Simulation summary

NbHf3Sr4O12 in No. 2
functional: GGA-PBEsol
ΔE_mix vs. Pnma SrHfO3 and Pnma SrNbO3: 26.71 meV per atom